Calculated properties

Calculations on Ba4SbCl5 [Immm] with DFT-PBEsol yield a G_VRH of 11.90 GPa, an isotropic Young's modulus in the Voigt–Reuss–Hill (VRH) scheme of 31.09 GPa, a highest Γ-point phonon frequency of the simulation cell of 178.0 cm^-1, a polycrystalline Poisson's ratio ν (Hill average) of 0.306, a polycrystalline longitudinal sound velocity of 3.323 km s⁻¹ and a polycrystalline transverse sound velocity of 1.757 km s⁻¹.